DFT results

NbP (I4_1md), unsupported (100) film with a thickness of 0.67 nm, made, 4 atomic layers, with 2.6 H atoms/nm² adsorbed in an ordered layer on the top face; DFT-r2SCAN; z(H) − z(highest film atom): 0.67 Å; minimum distance between adsorbed H and its nearest Nb neighbor: 2.03 Å
wurtzite BeO (P6_3mc), Li–vacancy defect pair (Li_{Be}–V_{O}), charge +1, atom: Li with 3 O at 1.77 to 1.80 Å, part of the defect; PBEsol ΔSCF on r2SCAN geometries (remark: such values missed their lab check, which had only other elements); ΔEB(Li 1s) relative to Li_Be (q = -1): 2.37 eV